Calculated properties

| crystal | symmetry | system | functional | remark | result | expt. |
|---|---|---|---|---|---|---|
| Rb2SiAs2 | No. 72 | - | perturbation theory (r2SCAN) | - | electronic dielectric constant supplied to AMSET 5.4 | - |
| Na4Ca2MgGe2N6 | C2/m | - | hybrid DFT (HSE06) | - | calculated energy gap 2.87 eV | - |
| LaAgZnAs2 | No. 156 | - | HISS | - | calculated electronic band gap at the HISS level 0.92 eV; calculated HISS minimum direct gap minus fundamental gap 0.15 eV | - |
| Cd3PI3 | No. 6 | - | an optimally tuned hybrid with spin-orbit coupling | - | calculated energy gap 2.59 eV | - |
| Bi2CoO6 | No. 150 | - | DFT (r2SCAN) | - | ratio of the second-largest to the largest principal plasma energy 1; solar absorptance of a flat surface 70 %; luminous transmittance in daylight (10 nm film) 55 %; quasi-static Q_LSPR (−ε1/ε2) at 633 nm 0.00; R(633 nm) 32 %; polarization contrast in reflectance at 633 nm 8 points | - |
| YAlTeO6 | No. 163 | (11-24) slab | DFT (r2SCAN) | - | surface energy γ 1.41 J/m2 | - |
| SrY2O2 | No. 139 | (103) slab | r2SCAN+rVV10 | - | surface energy γ 0.72 J/m2 | - |
| Al2Si2O7 | P21/c | - | Boltzmann equation in r2SCAN | - | wave-like tunneling fraction of the lattice thermal conductivity at 300 K from the Boltzmann transport equation with r2SCAN 2.73 %; max-to-min anisotropy ratio of the phonon thermal conductivity at 300 K from r²SCAN BTE calculations 1.27; lattice thermal conductivity along the least conductive direction at 300 K (BTE, r2SCAN) 16.82 W m⁻¹ K⁻¹; average phonon broadening relative to mode frequency at 300 K from the BTE with the r2SCAN functional 0.97 %; directionally averaged lattice thermal conductivity κL at 300 K from the r2SCAN phonon BTE 18.98 W m⁻¹ K⁻¹; mean phonon thermal conductivity κph at 300 K and 20 nm grain size calculated with the r2SCAN functional 5.68 W m⁻¹ K⁻¹ | - |
| GaAl3P4 | No. 215 | - | TASK | - | calculated TASK lowest direct band gap minus fundamental band gap 0.00 eV | - |
| MgCu2 | No. 227 | - | G0W0@r2SCAN | - | excited-electron lifetime at 2 eV from one-shot GW 9.8 fs; λ_IMFP of electrons at an energy of 2 eV (G0W0) 9.0 nm; λ_IMFP of electrons at an energy of 5 eV (G0W0) 2.5 nm; G0W0 hole lifetime at 2 eV 9.9 fs; inelastic mean free path (IMFP) of 2 eV holes from G₀W₀ 1.7 nm | - |
| KSmO2 | No. 166 | - | DFT (r2SCAN) | 4f moments left out | magnetic moment per atom 0.00 μ_B/atom | - |
| LTT La2NiO4 | - | - | r2SCAN+U | - | crystallographic density Dx 6.95 g/cc; energy relative to competing phases 10 meV per atom | La2NiO4 (Fmmm): density 7.02 g/cm³ (powder, 298 K, from literature cell parameters, X-ray density) |
| CaSO4 | No. 180 | (21-30) slab | DFT (r2SCAN) | - | surface energy γ 0.46 J/m2 | - |
| Sr4In3Ge | No. 25 | - | G0W0@r2SCAN | - | excited-electron lifetime at 2 eV from one-shot GW 4.5 fs; λ_IMFP of electrons at an energy of 2 eV (G0W0) 1.8 nm; λ_IMFP of electrons at an energy of 5 eV (G0W0) 0.5 nm; G0W0 hole lifetime at 2 eV 2.1 fs; inelastic mean free path (IMFP) of 2 eV holes from G₀W₀ 0.87 nm | - |
| Mg2VF6 | No. 136 | - | r2SCAN+U | - | compression modulus 105 GPa | - |
| CuCdAlTe3 | No. 122 | temperature: 300 | r2SCAN+rVV10 | - | c-axis lattice thermal conductivity at 300 K from the Boltzmann transport equation with r2SCAN 3.21 W m⁻¹ K⁻¹ | - |
| In2AsP | P-4m2 | - | r2SCAN+rVV10, harmonic | - | lowest r2SCAN vibrational frequency among modes that double the unit cell (negative for an imaginary mode) 45 cm-1; ω_max(Γ) (r2SCAN, no LO-TO splitting) 302 cm-1; min ω_opt(Γ) (r2SCAN, < 0 if imaginary) 59 cm-1; ⟨ωph⟩ (r2SCAN) 176 cm-1; E_ZPE (r2SCAN) 32.8 meV per atom; top-to-bottom frequency ratio of the lowest-lying gap in the r2SCAN+vdW phonon spectrum (set to 1 in the absence of a gap) 1.16 | - |
| Sr(N3)2 | No. 70 | - | r2SCANh | - | heat of formation -0.20 eV per atom | formation enthalpy 8.8 kJ/mol (298 K) |
| LaPd4Te2 | P42/mnm | - | DFT (r2SCAN) | - | crystallographic density Dx 9.59 g/cc; energy relative to competing phases -22 meV per atom; atomisation energy per atom 4.36 eV per atom; N(EF) 0.55 per eV per atom | - |
| Mn8Ge | No. 69 | - | r2SCAN+DMFT at 600 K with a fixed double counting | - | sensitivity of the electrical resistivity to a factor-of-ten decrease in the assumed scattering rate 2 %; S²σ (paramagnetic, DMFT, T = 600 K) 0.0 μW/(cm K²); electronic thermal conductivity κe in the paramagnetic state at 600 K from DMFT 9.0 W m⁻¹ K⁻¹ | - |
| CaNdB12 | No. 225 | - | DFT (r2SCAN) | - | minimum ħω_p over polarizations 4.17 eV; ratio of the second-largest to the largest principal plasma energy 1; solar absorptance of a flat surface 59 %; luminous transmittance in daylight (10 nm film) 79 %; quasi-static Q_LSPR (−ε1/ε2) at 633 nm 0.00; R(633 nm) 13 % | - |
| Ca2HgTl | No. 38 | - | DFT (r2SCAN) | - | crystallographic density Dx 6.99 g/cc; energy relative to competing phases 43 meV per atom; atomisation energy per atom 2.21 eV per atom; N(EF) 0.47 per eV per atom | - |
| Mg2CoNb2O8 | C2/c | - | r2SCAN+U | - | average volume per atom 11.1 Å3/atom | - |
| HgCrTeO6 | C2/c | (113) surface | DFT (r2SCAN) | may be polar | surface energy γ 0.61 J/m2 | - |
| NaPd6PuO8 | Pm-3 | - | Meep, on r2SCAN | - | polarization extinction ratio (PER) of the wire grid at 193 nm 25.7 dB; transmittance of the wire-grid polariser at a wavelength of 193 nm 28 % | - |
| CaNi2Al | No. 225 | (110) slab, spin-unpolarized | DFT (r2SCAN) | - | surface energy γ 0.58 J/m2 | - |
| Ga2SiTe | No. 122 | - | hybrid DFT (HSE06) | - | calculated minimum direct band gap 1.55 eV; calculated fundamental gap including spin–orbit effects 1.26 eV | - |
| ullmannite-type IrSbSe | - | - | DFT (r2SCAN) | - | magnetic moment per atom 0.00 μ_B/atom | - |
| BaPd3Sb | No. 74 | - | the Boltzmann equation for a metal (on r2SCAN's electron-phonon coupling, with PBEsol's spin-orbit correction) | - | electron λ_mfp(300 K) 10.1 nm; phonon-limited electrical resistivity at 300 K (r2SCAN, including any spin-orbit correction) 37.97 μΩ-cm; 300 K resistivity of 8-nm-wide square nanowires from r2SCAN, corrected for spin-orbit interaction where applicable 55.7 μΩ-cm; electron Drude lifetime τD at T = 300 K from r2SCAN, with spin–orbit correction if any 18.4 fs; resistivity along the most resistive direction divided by that along the least resistive (r²SCAN, any spin-orbit correction included) 1.57; phonon-limited resistivity at 300 K along the most conductive direction (r2SCAN, with any spin-orbit correction) 29.99 μΩ-cm | - |
| Al2CS | No. 33 | - | r2SCAN+rVV10 | - | crystallographic density Dx 2.68 g/cc; energy relative to competing phases -35 meV per atom; atomisation energy per atom 5.30 eV per atom | - |
| Rh3Te8 | No. 148 | - | linear response in LDA | - | maximum Stoner product Iχ_0 0.33 | - |
| Ruddlesden–Popper Sr3Ti2O7 | I4/mmm | - | r2SCAN with the gap of HSE06, with independent particles | - | k (film, λ = 193 nm) 1.13; n_film(193 nm) 1.98 | - |